DFT results

| compound | symmetry | case | theory | result |
|---|---|---|---|---|
| InCu3O2 | P2 | - | DFT (PBE) | a-axis length 4.638 Å; cell parameter along the b axis 4.359 Å; lattice parameter c 9.694 Å; crystallographic density Dx 5.844 g/cm3; mean distance to the closest neighbouring atom 1.937 Å; lattice angle β of the conventional cell 101.9 degrees |
| WSeTe | P63mc | Sb substituting for Se, 1 in 8 | rVV10 | a-axis length 3.499 Å; lattice parameter c 13.61 Å; ⟨dNN⟩ (dopant site, 3-fold coordination) 2.764 Å; change in cell volume per atom 0.926 % |